| Compound | Functional | Remark | ΔE of dissociation at 0 K [eV] |
|---|---|---|---|
| the gas-phase dissociation Al(SiMe3)Cl⁻ → AlCl + SiMe3⁻ | ωB97M-V//ωB97X-D3(BJ) | not checked against measurements | 1.63 |